compound, space group, functional, ρ [g/cm3], decomposition energy ΔEd (compound minus competing phases) [meV per atom], energy of cohesion [eV/atom]
LaOBr3, "Cmc2_1, no. 36", r2SCAN+rVV10, 4.44, 55, 4.25